DFT results

According to scalar-relativistic PBE0, an isolated neutral C–Pt atom pair (lowest electronic state found, relative to the separate atoms) (remark: not checked against measurements) has an interaction energy at a separation of 0.2 Å of 7373.4 eV, an interaction energy at a separation of 0.25 Å of 4534.3 eV, an interaction energy at a separation of 0.3 Å of 2966.4 eV, an interaction energy at a separation of 0.35 Å of 1999.5 eV, an interaction energy at a separation of 0.4 Å of 1385.9 eV and an interaction energy at a separation of 0.45 Å of 988.8 eV.
According to scalar-relativistic Hartree-Fock, an isolated pair of neutral V and Co atoms (lowest electronic state found, relative to the separate atoms) (remark: not checked against measurements) has an interaction energy at a separation of 0.5 Å of 1081.5 eV, an interaction energy at a separation of 0.6 Å of 544.2 eV, an interaction energy at a separation of 0.7 Å of 293.5 eV, an interaction energy at a separation of 0.8 Å of 169.7 eV, an interaction energy at a separation of 0.9 Å of 102.3 eV and an interaction energy at a separation of 1 Å of 63.25 eV.
According to scalar-relativistic r2SCAN, an isolated pair of neutral Se and Cs atoms (lowest electronic state found, relative to the separate atoms) (remark: not checked against measurements) has an interaction energy at a separation of 2.2 Å of 0.280 eV, an interaction energy at a separation of 2.4 Å of -1.408 eV and an interaction energy at a separation of 2.6 Å of -2.227 eV.
At the scalar-relativistic LDA level, an isolated neutral Si–Pt atom pair (lowest electronic state found, relative to the separate atoms) (remark: not checked against measurements; lacks spin-orbit coupling, which matters here) shows an interaction energy at a separation of 0.9 Å of 191.0 eV, an interaction energy at a separation of 1 Å of 117.1 eV, an interaction energy at a separation of 1.1 Å of 70.94 eV, an interaction energy at a separation of 1.2 Å of 41.79 eV, an interaction energy at a separation of 1.3 Å of 23.22 eV and an interaction energy at a separation of 1.4 Å of 11.41 eV.
According to scalar-relativistic PBE0, an isolated pair of neutral Be and Te atoms (lowest electronic state found, relative to the separate atoms) (remark: not checked against measurements) has an interaction energy at a separation of 0.9 Å of 67.54 eV, an interaction energy at a separation of 1 Å of 44.75 eV, an interaction energy at a separation of 1.1 Å of 30.01 eV, an interaction energy at a separation of 1.2 Å of 19.86 eV, an interaction energy at a separation of 1.3 Å of 12.62 eV and an interaction energy at a separation of 1.4 Å of 7.404 eV.
At the scalar-relativistic Hartree-Fock level, an isolated neutral V–Kr atom pair (lowest electronic state found, relative to the separate atoms) (remark: not checked against measurements) shows an interaction energy at a separation of 0.25 Å of 8786.7 eV, an interaction energy at a separation of 0.3 Å of 5764.3 eV, an interaction energy at a separation of 0.35 Å of 4002.9 eV, an interaction energy at a separation of 0.4 Å of 2732.2 eV, an interaction energy at a separation of 0.45 Å of 1921.8 eV and an interaction energy at a separation of 0.5 Å of 1398.9 eV.
According to scalar-relativistic LDA, an isolated neutral Si–Ag atom pair (lowest electronic state found, relative to the separate atoms) (remark: not checked against measurements) has an interaction energy at a separation of 1.1 Å of 60.87 eV, an interaction energy at a separation of 1.2 Å of 37.59 eV, an interaction energy at a separation of 1.3 Å of 23.18 eV, an interaction energy at a separation of 1.4 Å of 13.88 eV, an interaction energy at a separation of 1.5 Å of 7.846 eV and an interaction energy at a separation of 1.6 Å of 3.884 eV.
At the scalar-relativistic r2SCAN level, an isolated neutral As–Ta atom pair (lowest electronic state found, relative to the separate atoms) (remark: not checked against measurements) shows an interaction energy at a separation of 0.8 Å of 481.4 eV and an interaction energy at a separation of 0.9 Å of 294.5 eV.
According to scalar-relativistic LDA, an isolated neutral Ge–Ag atom pair (lowest electronic state found, relative to the separate atoms) (remark: not checked against measurements) has an interaction energy at a separation of 2.2 Å of -2.461 eV.
According to scalar-relativistic PBE0, an isolated neutral Zn–Tl atom pair (lowest electronic state found, relative to the separate atoms) (remark: not checked against measurements; lacks spin-orbit coupling, which matters here) has an interaction energy at a separation of 1.8 Å of 6.333 eV, an interaction energy at a separation of 2 Å of 2.545 eV, an interaction energy at a separation of 2.2 Å of 0.852 eV, an interaction energy at a separation of 2.4 Å of 0.106 eV and an interaction energy at a separation of 2.6 Å of -0.197 eV.
At the scalar-relativistic CCSD(T) level, an isolated neutral F–Sc atom pair (lowest electronic state found, relative to the separate atoms) (remark: not checked against measurements) shows an interaction energy at a separation of 1.5 Å of -4.228 eV.
At the scalar-relativistic r2SCAN level, an isolated neutral Cr–Ge atom pair (lowest electronic state found, relative to the separate atoms) (remark: not checked against measurements) shows an interaction energy at a separation of 2 Å of -0.699 eV and an interaction energy at a separation of 2.2 Å of -1.284 eV.